Formula & System & Functional & Remark & Result \\
\hline
gas-phase reaction TeH(iPr) → Te + C3H8 & - & CCSD(T)//PBE0-D3(BJ) & not checked against measurements; the products need a change of spin & Δ‡H at 298 K (one step) 155.5 kJ/mol \\
gas-phase reaction WOCl4 + NH3 → WOCl3(NH2) + HCl & - & CCSD(T)//PBE0-D3(BJ) & not checked against measurements; the barrier from the reactants' complex may be much higher & apparent enthalpy barrier of the single step at 298 K, relative to infinitely separated reactants 55.1 kJ/mol \\
gas-phase reaction Zn(N(CH3)2)(C2H5) → ZnH(C2H5) + CH3NCH2 & - & CCSD(T)//PBE0-D3(BJ) & the same calculation in ωB97M-V missed its lab check on main-group barriers & one-step enthalpy of activation, 298 K 169.5 kJ/mol \\
gas-phase reaction Si2H6 + H2O → SiH3(OH) + SiH4 & - & r2SCAN-D4//PBE0-D3(BJ) & not checked against measurements; the barrier from the reactants' complex may be much higher & apparent enthalpy barrier of the single step at 298 K, relative to infinitely separated reactants 149.3 kJ/mol \\
the gas-phase silylation Ni(acac)2 + Si2H6 → Ni(SiH3)(acac) + SiH3OC(CH3)(CHC(CH3)(O)) & acac: acetylacetonate & PBE0-D3(BJ)//ωB97X-D3(BJ) & not checked against measurements; the saddle lies below the separated products; a ground state's spin is unsure & H(TS) − H(separated reactants) at 298 K on the triplet (S = 1) surface 87.2 kJ/mol \\
vapor-phase conversion of SiH3N(CH3)2 and BCl3 into SiH2ClN(CH3)2 and BHCl2 by exchange of ligands & - & r2SCAN-D4//ωB97X-D3(BJ) & not checked against measurements & ΔH‡(298 K) relative to separated reactants on the singlet surface 34.7 kJ/mol \\
gas-phase reaction HfCp2Cl2 + Si(OH)2(OSiH3)2 → Hf(OSi(OH)(OSiH3)2)Cp2Cl + HCl & second reactant: a molecular model of a geminal silanol; surface modeled: silica & PBE0-D3(BJ)//ωB97X-D3(BJ) & not checked against measurements; the saddle lies below the separated products & ΔH‡(298 K) relative to separated reactants on the singlet surface -15.8 kJ/mol \\
gas-phase reaction MoOCl4 + SiH4 → Mo(O)HCl3 + SiH3Cl & - & ωB97M(2)//PBE0-D3(BJ) & not checked against measurements & apparent enthalpy barrier of the single step at 298 K, relative to infinitely separated reactants 74.1 kJ/mol \\
gas-phase reaction TaH(NMe2)4 → Ta(NMe2)3 + HNMe2 & - & CCSD(T)//PBE0-D3(BJ) & not checked against measurements; the saddle lies below the separated products & Δ‡H at 298 K (one step) 204.9 kJ/mol \\
gas-phase reaction La(OEt)3 + H2O → La(OH)(OEt)2 + EtOH & - & CCSD(T)//PBE0-D3(BJ) & not checked against measurements; the saddle lies below the separated products; the reactants first form a complex; the barrier from the reactants' complex may be much higher & apparent enthalpy barrier of the single step at 298 K, relative to infinitely separated reactants -65.5 kJ/mol \\
gas-phase reaction Rh(C5Me5)(chd) + NH3 → Rh(NH2)(chd) + C5Me5H & chd: 1,3-cyclohexadiene & ωB97M(2)//PBE0-D3(BJ) & not checked against measurements; the saddle lies below the separated products; the barrier from the reactants' complex may be much higher & apparent enthalpy barrier of the single step at 298 K, relative to infinitely separated reactants 196.8 kJ/mol \\
gas-phase reaction NH3 + SiF(OSiH3)3 → HF + Si(NH2)(OSiH3)3 & second reactant: a molecular model of a fluoride; surface modeled: silica & PBE0-D3(BJ)//ωB97X-D3(BJ) & not checked against measurements & ΔH‡(298 K) relative to separated reactants on the singlet surface 84.6 kJ/mol \\
the gas-phase reaction SeH(tBu) → SeH2 + Me2C=CH2 & - & CCSD(T)//PBE0-D3(BJ) & not checked against measurements & Δ‡H at 298 K (one step) 227.0 kJ/mol \\
gas-phase reaction ZnH(OMe) → ZnH2 + HCHO & - & r2SCAN-D4//PBE0-D3(BJ) & not checked against measurements & Δ‡H at 298 K (one step) 139.8 kJ/mol \\
the gas-phase protolysis SiH3N(CH3)2 + CH3OH → SiH3OCH3 + HN(CH3)2 & - & PBE0-D3(BJ)//ωB97X-D3(BJ) & the same calculation in ωB97M-V missed its lab check on activation energies & ΔH‡(298 K) relative to separated reactants on the singlet surface 43.9 kJ/mol \\
gas-phase reaction AsEt3 → AsHEt2 + C2H4 & - & ωB97M(2)//PBE0-D3(BJ) & not checked against measurements & Δ‡H at 298 K (one step) 282.6 kJ/mol \\
bimolecular gas-phase O-transfer step from MoOCl3 + CO to MoCl3 + CO2 & - & PW6B95-D3(BJ)//ωB97X-D3(BJ) & the same calculation in ωB97M-V missed its lab check on activation energies & Δ‡H at 298 K (quartet path, vs. separated reactants) 234.7 kJ/mol \\
gas-phase reaction GaEt3 + H2O → GaEt2(OH) + C2H6 & - & ωB97M-V//PBE0-D3(BJ) & not checked against measurements; the barrier from the reactants' complex may be much higher & apparent enthalpy barrier of the single step at 298 K, relative to infinitely separated reactants 42.7 kJ/mol; activation Gibbs energy ΔG‡ at 298 K and 1 bar for a single step, with separated reactants as the zero of energy 89 kJ/mol; activation Gibbs energy ΔG‡ at 500 K and 1 bar for a single step, with separated reactants as the zero of energy 120 kJ/mol; activation Gibbs energy ΔG‡ at 700 K and 1 bar for a single step, with separated reactants as the zero of energy 150 kJ/mol \\
the gas-phase protolysis WOCl4 + H2O2 → WO(OOH)Cl3 + HCl & - & PW6B95-D3(BJ)//ωB97X-D3(BJ) & the same calculation in ωB97M-V missed its lab check on activation energies & ΔH‡(298 K) relative to separated reactants on the singlet surface 22.4 kJ/mol \\
gas-phase reaction NbF5 + H2 → NbHF4 + HF & - & CCSD(T)//PBE0-D3(BJ) & not checked against measurements & apparent enthalpy barrier of the single step at 298 K, relative to infinitely separated reactants 152.0 kJ/mol \\
Al(CH3)2 + H2 abstraction channel of the gas-phase H + AlH(CH3)2 reaction & - & PW6B95-D3(BJ)//ωB97X-D3(BJ) & the same calculation in ωB97M-V missed its lab check on activation energies & enthalpy of activation at 298 K (doublet pathway, from separated reactants) -45.0 kJ/mol \\
the gas-phase reaction MoOCl4 + SiH3OH → MoO(OSiH3)Cl3 + HCl & second reactant: a molecular model of a lone silanol, in its smallest model; surface modeled: silica & CCSD(T)//ωB97X-D3(BJ) & not checked against measurements; its basis overbinds saddles with such heavy atoms, so the barrier is probably too low & ΔH‡(298 K) relative to separated reactants on the singlet surface 11.8 kJ/mol \\
gas-phase reaction Ga(iPr-amd) + H2O → Ga(OH) + HiPr-amd & iPr-amd: N,N'-diisopropylacetamidinato & PBE0-D3(BJ) & not checked against measurements; the saddle lies below the separated products; the reactants first form a complex; the barrier from the reactants' complex may be much higher & apparent enthalpy barrier of the single step at 298 K, relative to infinitely separated reactants -23.1 kJ/mol; ΔS‡ (298 K, 1 bar), one step, relative to separated reactants -178 J/(mol K) \\
gas-phase protolysis Rh(cod)Cp + HI → Rh(cod)I + CpH & cod: 1,5-cyclooctadiene & PBE0-D3(BJ)//ωB97X-D3(BJ) & the same calculation in ωB97M-V missed its lab check on activation energies; the saddle lies below the separated products & ΔH‡(298 K) relative to separated reactants on the singlet surface 30.1 kJ/mol \\